Computed values

r²SCAN predicts that a Zn interstitial defect (Znᵢ) in Zr₈C₄O₃ [C2/m] has a Zn binding energy (one added atom) of -2.26 eV, an insertion voltage for a single Zn atom of -1.13 V, a V(host + one Zn atom) − V(host) of 13.2 Å3 and a Δμ_tot of the cell upon incorporation of a single Zn atom of 0.00 Bohr magnetons.
HSE gives Ga₁₅AgSe₄₀ [P1] a theoretical electronic band gap of 0.72 eV.
r2SCAN+rVV10 predicts that a (001)-oriented TaTiSe surface [P4/nmm] has a work function Φ of 4.33 eV.
r2SCAN+rVV10 gives WDyB₄ [Pbam] an elongation of the Wulff shape of 1.045, a Wulff shape flatness of 1.03, a Wulff area fraction of the main facet family of 37 %, a surface energy weighted by Wulff facet area fractions of 2.91 J m-2, a formation energy of a 5 nm nanoparticle of -0.425 eV per atom and a particle sphericity from the Wulff construction of 0.93.